Calculated properties

orthorhombic Ga5Pr3O12 (space group Pmc21) was studied in r2SCAN, where its maximum Brillouin figure of merit n⁷p²/(ρv) equals 12.1 10⁻⁹ m² s/kg, its pressure derivative of the average refractive index (dn/dP) equals -1.38 10⁻³ per GPa, its max. stress optical coefficient (SOC) equals 3.15 per TPa and its maximum acousto-optic figure of merit M2 for longitudinal waves equals 1.08 10⁻¹⁵ s³/kg.